Q: What does r2SCAN, harmonic give for cubic BaSrScNbO6 (F-43m, #216)?
A: The lowest optical phonon at Γ (negative if imaginary) by r2SCAN is -96 cm⁻¹, the highest phonon at Γ without the LO shift by r2SCAN is 825 cm⁻¹, the lowest phonon among the waves that double the cell (negative if imaginary) by r2SCAN is -59 cm⁻¹, the most imaginary phonon (negative, or 0 if there is none) by r2SCAN is -96 cm⁻¹ and the top of the phonon spectrum by r2SCAN is 825 cm⁻¹.